Simulation summary

Formula; Symmetry; Method; Volume [A^3/atom]
Sc2GeSiO7; No. 8; DFT (PBEsol); 12